Computed values

Ti-Rh-Cu-Al compound Ti2RhCuAl2 [P-6m2] | LDA | calculated band gap 0.00 eV
Rh-Sn compound RhSn2 [I4/mcm], +2% biaxial strain in the (001) plane, other dimensions held | PBEsol+DMFT | calculated band gap 0.00 eV [lab value: unstrained RhSn2 (C16, I4/mcm): band gap 0 eV (a metal, no gap)]
Ca2AsPS6 [R3], -1% biaxial strain in the (0001) plane | HSE06+D3 | calculated band gap 3.49 eV
barium strontium lead sulfide Ba3SrPb2S8 [C2] | HSE | calculated band gap 2.65 eV